r²SCAN predicts that Y5Ni2Sb [I4/mcm] has a ΔH_f of -0.6 eV per atom.